Simulation summary

compound & space group & system & functional & result & observed \\
\hline
Hg$_3$BeS$_2$Se$_2$ & No. 35 & - & DFT-r2SCAN & volumetric mass density 7.128 g/cm3; nearest-neighbor distance averaged over all atoms 2.335 Å; unit-cell edge length a 8.126 Å; b 8.267 Å; lattice constant c 5.776 Å; average Be-site bond length (4 nearest neighbors) 2.207 Å & - \\
MgSc$_2$Rh & No. 123 & - & DFT-r2SCAN & volumetric mass density 4.492 g/cm3; nearest-neighbor distance averaged over all atoms 2.888 Å; unit-cell edge length a 3.275 Å; lattice constant c 7.486 Å; average Rh-site bond length (8 nearest neighbors) 2.789 Å & - \\
vanadium carbide & No. 187 & - & DFT-r2SCAN & volumetric mass density 5.625 g/cm3; nearest-neighbor distance averaged over all atoms 2.112 Å; unit-cell edge length a 2.838 Å; lattice constant c 2.664 Å; average V-site bond length (6 nearest neighbors) 2.112 Å & VC (Fm-3m): density = 5.77 g/cm³ (specific gravity) \\
Ru$_4$CuAl$_3$ & No. 166 & - & DFT-r2SCAN & volumetric mass density 8.678 g/cm3; nearest-neighbor distance averaged over all atoms 2.557 Å; unit-cell edge length a 4.203 Å; lattice constant c 20.59 Å; mean first-shell distance ⟨R⟩ for the Ru site 2.688 Å & - \\
Ga$_6$N$_2$P$_3$As & No. 8 & - & DFT-r2SCAN & volumetric mass density 4.915 g/cm3; nearest-neighbor distance averaged over all atoms 2.133 Å; unit-cell edge length a 6.321 Å; b 10.98 Å; lattice constant c 6.330 Å; β (conventional cell) 109.1 deg & - \\
In$_3$GaAs$_3$Bi & No. 123 & - & DFT-r2SCAN & volumetric mass density 7.219 g/cm3; nearest-neighbor distance averaged over all atoms 2.716 Å; unit-cell edge length a 4.115 Å; lattice constant c 11.52 Å; average Bi-site bond length (6 nearest neighbors) 2.965 Å & - \\
Cu2SiS3 & Imm2 & - & DFT-r2SCAN & volumetric mass density 3.994 g/cm3; nearest-neighbor distance averaged over all atoms 2.180 Å & Cu2SiS3 (wurtzite, P63mc): density = 3.81 g/cm³ (300 K, high-temperature allotrope) \\
carbon ditelluride & No. 60 & - & r2SCAN+rVV10 & volumetric mass density 4.336 g/cm3; nearest-neighbor distance averaged over all atoms 1.905 Å; unit-cell edge length a 6.469 Å; b 8.312 Å; lattice constant c 7.613 Å; minimum distance from Te to any other atom 1.905 Å & - \\
Cd$_2$GeSe$_4$ & No. 39 & - & DFT-r2SCAN & volumetric mass density 5.328 g/cm3; nearest-neighbor distance averaged over all atoms 2.467 Å; unit-cell edge length a 8.124 Å; b 7.994 Å; lattice constant c 11.77 Å & - \\
CuHg2ScSe4 & Cm & - & DFT-r2SCAN & volumetric mass density 6.414 g/cm3; nearest-neighbor distance averaged over all atoms 2.511 Å; unit-cell edge length a 15.41 Å; b 4.277 Å; lattice constant c 7.225 Å; β (conventional cell) 116.1 deg & - \\
CaLaAuGa & No. 131 & - & DFT-r2SCAN & volumetric mass density 7.210 g/cm3; nearest-neighbor distance averaged over all atoms 3.220 Å & - \\
Hg$_3$SnPb$_2$As$_3$Sb$_3$ & No. 8 & - & DFT-r2SCAN & volumetric mass density 7.297 g/cm3; nearest-neighbor distance averaged over all atoms 2.699 Å; unit-cell edge length a 7.821 Å; b 13.59 Å; lattice constant c 7.845 Å; β (conventional cell) 109.6 deg & - \\
half-Heusler LiInSi & - & - & DFT-PBEsol & volumetric mass density 4.183 g/cm3; nearest-neighbor distance averaged over all atoms 2.683 Å; unit-cell edge length a 6.197 Å; average Si-site bond length (8 nearest neighbors) 2.683 Å & - \\
TlInSn$_2$Bi$_2$ & No. 7 & - & DFT-PBEsol & volumetric mass density 9.519 g/cm3; nearest-neighbor distance averaged over all atoms 3.325 Å & - \\
NaCl-type tin telluride & - & - & DFT-r2SCAN & volumetric mass density 6.330 g/cm3; nearest-neighbor distance averaged over all atoms 3.185 Å; unit-cell edge length a 6.370 Å; minimum distance from Sn to any other atom 3.185 Å & density = 6.5 g/cm³ (cubic, 298 K), a = 6.298 Å (cubic) \\
SrNiMnGe2 & I-4m2 & - & DFT-PBEsol & volumetric mass density 6.437 g/cm3; nearest-neighbor distance averaged over all atoms 2.568 Å; unit-cell edge length a 4.128 Å; lattice constant c 10.49 Å; average Ni-site bond length (4 nearest neighbors) 2.400 Å & - \\
Cs$_2$Mg$_2$Zn$_6$As$_3$P$_3$ & No. 5 & C2 ordered phase, 67% dissimilar pairs & DFT-HSE06 & volumetric mass density 4.521 g/cm3; nearest-neighbor distance averaged over all atoms 2.632 Å; unit-cell edge length a 8.328 Å; b 21.25 Å; lattice constant c 5.950 Å; β (conventional cell) 134.4 deg & - \\
BaAg$_2$HfTeS$_2$Se & No. 1 & - & DFT-PBEsol & volumetric mass density 6.213 g/cm3; nearest-neighbor distance averaged over all atoms 2.594 Å; unit-cell edge length a 6.477 Å; b 6.524 Å; lattice constant c 6.561 Å; average Hf-site bond length (4 nearest neighbors) 2.518 Å & - \\
Fe$_2$AuCo$_2$NiGa$_2$ & No. 115 & - & DFT-PBEsol & volumetric mass density 10.64 g/cm3; nearest-neighbor distance averaged over all atoms 2.515 Å; unit-cell edge length a 3.733 Å; lattice constant c 6.991 Å; average Au-site bond length (12 nearest neighbors) 2.643 Å & - \\
MgAl$_2$GeO$_6$ & No. 164 & - & r2SCAN+D3(BJ) & volumetric mass density 3.958 g/cm3; nearest-neighbor distance averaged over all atoms 1.822 Å; unit-cell edge length a 2.954 Å; lattice constant c 13.71 Å; average Mg-site bond length (6 nearest neighbors) 2.043 Å & - \\
CdSnSSe & No. 25 & - & r2SCAN+rVV10 & volumetric mass density 5.915 g/cm3; nearest-neighbor distance averaged over all atoms 2.690 Å; unit-cell edge length a 3.978 Å; b 4.056 Å; lattice constant c 11.91 Å; average Cd-site bond length (5 nearest neighbors) 2.805 Å & - \\
InAl5N5Sb & P3m1 & - & r2SCAN+rVV10 & volumetric mass density 4.576 g/cm3; nearest-neighbor distance averaged over all atoms 1.988 Å; unit-cell edge length a 3.115 Å; lattice constant c 19.07 Å; mean first-shell distance ⟨R⟩ for the In site 2.258 Å & - \\
Ru$_2$NiPdSi$_2$ & No. 123 & - & DFT-r2SCAN & volumetric mass density 9.216 g/cm3; nearest-neighbor distance averaged over all atoms 2.476 Å; unit-cell edge length a 2.904 Å; lattice constant c 9.045 Å; average Pd-site bond length (8 nearest neighbors) 2.811 Å & - \\
K$_2$SeCl$_4$I$_2$ & No. 139 & - & DFT-r2SCAN & volumetric mass density 3.178 g/cm3; nearest-neighbor distance averaged over all atoms 2.786 Å; unit-cell edge length a 7.388 Å; lattice constant c 10.58 Å; average Se-site bond length (4 nearest neighbors) 2.417 Å & - \\
CrAg$_3$Te$_4$ & No. 44 & - & DFT-r2SCAN & volumetric mass density 6.244 g/cm3; nearest-neighbor distance averaged over all atoms 2.684 Å; unit-cell edge length a 8.549 Å; b 8.945 Å; lattice constant c 12.32 Å & - \\
C$_{10}$H$_6$Te$_2$ & No. 2 & - & HSE06+D3 & volumetric mass density 2.672 g/cm3; nearest-neighbor distance averaged over all atoms 1.260 Å; unit-cell edge length a 5.791 Å; b 8.154 Å; lattice constant c 10.41 Å; average Te-site bond length (2 nearest neighbors) 2.073 Å & - \\
cupric oxide & No. 225 & - & DFT-PBEsol & volumetric mass density 7.245 g/cm3; nearest-neighbor distance averaged over all atoms 2.089 Å; unit-cell edge length a 4.178 Å; average Cu-site bond length (6 nearest neighbors) 2.089 Å & CuO (tenorite, C2/c): density = 6450 kg/m³ \\
CdCu6In & P-6m2 & - & DFT-r2SCAN & volumetric mass density 9.202 g/cm3; nearest-neighbor distance averaged over all atoms 2.590 Å; unit-cell edge length a 5.411 Å; lattice constant c 4.330 Å; average Cd-site bond length (12 nearest neighbors) 2.715 Å & - \\
MgZnBi$_4$Se$_8$ & No. 160 & - & DFT-HSE06 & volumetric mass density 6.311 g/cm3; nearest-neighbor distance averaged over all atoms 2.724 Å; unit-cell edge length a 8.407 Å; lattice constant c 20.08 Å; mean first-shell distance ⟨R⟩ for the Bi site 2.900 Å & - \\
TaV$_3$Co$_4$Ge$_4$ & No. 8 & - & DFT-r2SCAN & volumetric mass density 9.220 g/cm3; nearest-neighbor distance averaged over all atoms 2.381 Å; unit-cell edge length a 12.20 Å; b 7.312 Å; lattice constant c 9.243 Å; β (conventional cell) 131.3 deg & - \\
CsAgCdS$_2$ & No. 119 & - & DFT-HSE06 & volumetric mass density 5.091 g/cm3; nearest-neighbor distance averaged over all atoms 2.856 Å; unit-cell edge length a 4.329 Å; lattice constant c 14.52 Å; average S-site bond length (4 nearest neighbors) 2.639 Å & - \\
Ti$_4$B$_3$C & No. 221 & - & DFT-r2SCAN & volumetric mass density 4.362 g/cm3; nearest-neighbor distance averaged over all atoms 2.239 Å; unit-cell edge length a 4.478 Å; average Ti-site bond length (6 nearest neighbors) 2.239 Å & - \\